- amorphous Al2O3 with 7.2 OH per nm², reaction C3H9OSi* + H2 → C3H10OSi + H* at a full inhibitor layer of chlorotrimethylsilane (bound by SiMe3Cl + H* → SiC3H9* + HCl; 2.7 per nm²), 1.11 nm² cell: r²SCAN+rVV10 (remark: one patch of a glass that a learned potential made; the slab has a lower form) dTS(H–O) of the bond formed in the reaction 1.16 Å, dTS(H–Al) of the bond formed in the reaction 1.78 Å, H-H distance at the transition state, for a bond that the reaction breaks 1.11 Å, dTS(O–Al) of the bond cleaved in the reaction 1.93 Å, lower bound for the imaginary normal-mode frequency of the first-order saddle point 971 cm^-1, zero-point energy correction to the transition-state energy relative to the separated reactants 0.15 eV
- OCH3-terminated α-cristobalite SiO2(101) (4.9 OCH3/nm²), reaction aniline → C6H6N(CH3)* + H* (in which the surface's O-C bond parts, with what it took from the surface in brackets), surface cell area 1.63 nm²: r²SCAN+rVV10 dTS(H–O) of the bond formed in the reaction 1.59 Å, dTS(N–C) of the bond formed in the reaction 2.28 Å, dTS(O–C) of the bond cleaved in the reaction 2.21 Å, lower bound for the imaginary normal-mode frequency of the first-order saddle point 501 cm^-1
- amorphous HfO2 with 6.7 OH/nm², reaction HexSH → C6H13S* + H* (by S-H scission; HexSH = hexanethiol), surface cell area 1.19 nm²: r²SCAN+rVV10 (remark: one patch of a glass that a learned potential made; other bonds change too) dTS(H–O) of the bond formed in the reaction 1.28 Å, dTS(S–Hf) of the bond formed in the reaction 2.85 Å, dTS(S–H) of the bond cleaved in the reaction 1.59 Å, lower bound for the imaginary normal-mode frequency of the first-order saddle point 631 cm^-1
- TiN(111) covered by a complete O layer continuing the N sublattice, with H on one third of the O atoms, reaction OH* + EtOH → OEt* + H2O (EtOH = ethanol), surface cell area 0.93 nm²: r²SCAN+rVV10 dTS(H–O) of the bond formed in the reaction 1.15 Å, dTS(Ti–O) of the bond formed in the reaction 2.03 Å, dTS(O–H) of the bond cleaved in the reaction 1.16 Å, Ti-O interatomic distance at the TS geometry (min. of 3 bonds broken in the reaction) 2.05 Å, longest of the 3 scissile Ti–O bond lengths in the TS geometry 3.34 Å, lower bound for the imaginary normal-mode frequency of the first-order saddle point 124 cm^-1